[HSE06@PBE] GaBNP in P3m1: theoretical minimum direct energy gap = 1.250 eV
[PET-MAD-S 1.6 (machine-learned potential)] tetragonal TiVAl2 in P4/mmm, No. 123: formation enthalpy = -0.35 eV/atom
[PBEsol] orthorhombic LuAlZr2O7 in Imma, No. 74 (remark: doubtful): harmonic average of the effective mass of holes over crystal directions = 1.018 m_0
[GFN1-xTB (tight binding)] orthorhombic NbWMo2S8 in Pmm2, No. 25 (remark: without LO-TO splitting): maximum zone-center phonon frequency (no LO-TO splitting) = 426 cm⁻¹
[HSE06@PBE] alpha-cristobalite SiO2: theoretical band gap = 7.33 eV [experiment: SiO2 (phase not stated): band gap = 9.0 eV (indirect)]
[PBEsol] cubic Pd3Fe in Pm-3m, No. 221, fixed Ni3Fe cell: theoretical band gap = 0.00 eV [experiment: unstrained Pd3Fe (Fm-3m): band gap = 0 eV (a metal, no gap)]
[PBEsol] Hf4NbTa5Si6 in P3: mass per unit volume = 11.69 g cm⁻³, avg. NN distance r_NN = 2.632 angstrom, unit cell dimension a = 7.641 angstrom, c lattice constant = 5.281 angstrom, mean bond length between the Nb site and its 8 nearest neighbours = 2.685 angstrom
[WC] alpha-TeO2 in P4_12_12, No. 92: harmonic average of the effective mass of holes over crystal directions = 2.063 m_0
[PBEsol] monoclinic Mg3MnO4 in C2/m, No. 12, uniaxial [001] strain of -1.5%: maximum first-shell bond length around magnesium = 2.130 angstrom, average lateral strain = 0.356 %
[r2SCAN] monoclinic ordered Sn0.125Si0.875C in Cm, No. 8: mean atomic volume = 11.0 Å³ per atom
[PBEsol] trigonal LiNbO3, uniaxial strain ∥ [1-100]: -3%, transverse dimensions constant: harmonic average of the effective mass of holes over crystal directions = 1.920 m_0, strain energy = 6.293 meV atom⁻¹, uniaxial stress σ (positive in tension) = -6.571 GPa
[PBEsol] orthorhombic ordered Cd0.5Zn0.5F2 in Cmmm, No. 65, uniaxial [100] strain of -3%: strain energy = 4.589 meV atom⁻¹, uniaxial stress σ (positive in tension) = -3.281 GPa